We ran DFT-r2SCAN on CaYMg2 (P4/mmm) and found that its imaginary dielectric function ε_2 (interband only) at 3 eV is 9.1 and its imaginary dielectric function ε_2 (interband only) at 5 eV is 3.5.